Task: estimate the r²SCAN result for LaAuTe2 (Pbcm).
Answer: bulk modulus B 43 GPa

Task: estimate the r2SCAN+rVV10 result for monoclinic Ga₄Al₂O₉ (#12).
Answer: ΔEf -2.5 eV/atom

Q: What does r²SCAN give for orthorhombic Li₅Hg₆Ga (#65)?
A: The magnetic moment per atom is 0.0 μ_B/atom.

Q: What does r2SCAN+D4 give for a neutral S vacancy in LaBiOS2 (P4/nmm) (S-rich)?
A: The formation enthalpy is 1.7 eV.

Task: estimate the HSE06 result for CuAlO2 (I-42d).
Answer: calculated E_gap 1.6 eV

Task: estimate the r²SCAN result for orthorhombic Ca₂MgP₂ (#36).
Answer: magnetic moment per atom 0.0 μ_B/atom

Q: What does r²SCAN give for CuCd2GaSe4 (Pmn21)?
A: The shear modulus G is 21 GPa and the Young's modulus is 55 GPa.

Q: What does band alignment in G0W0 (on r2SCAN's bands) give for rhombohedral KLiBi₂S₄(011̄8) (#166)?
A: The ionisation energy of the most stable surface (G₀W₀) is 5.46 eV and the E_vac − E_CBM (G0W0, most stable face) is 3.12 eV.

Task: estimate the r2SCAN+rVV10 result for the (101) surface of VIn3Al8Sb12 (P1).
Answer: surface energy per unit area 0.7 J/m2

Q: What does r²SCAN give for triclinic Hg₁₅Cd₁₆RuO₁₆Se₁₆ (#1)?
A: The bulk modulus B is 56 GPa.

Q: What does r2SCAN+rVV10 give for orthorhombic CaNiIn₄ (#63)?
A: The magnetic moment per atom is 0.0 μ_B/atom.

Q: What does r²SCAN give for orthorhombic Zr₂Ir₃Si₅(130) (#72)?
A: The surface energy per unit area is 1.8 J/m2.

Task: estimate the r2SCAN+D4 result for HfTaSe4 (C2/m).
Answer: sliding barrier ΔE_slide 1.93 meV/Å^2 and sliding energy barrier (higher value if there are two interlayer gaps) 1.93 meV/Å^2

Task: estimate the r²SCAN result for Mg2Ag5Cd5 (C2/m).
Answer: magnetic moment per atom 0.0 μ_B/atom

Q: What does r2SCAN+rVV10 give for tetragonal RbCuMnTe₂ (#119)?
A: The crystal density is 5.44 g/cm³, the ΔE vs. competing phases is -11 meV/atom and the cohesive energy (E_coh) is 3.41 eV/atom.

Q: What does r²SCAN give for orthorhombic RbPt₅Ge₃ (#63)?
A: The crystal density is 12.53 g/cm³, the ΔE vs. competing phases is 3 meV/atom, the cohesive energy (E_coh) is 4.98 eV/atom and the N(EF) is 0.35 per eV per atom.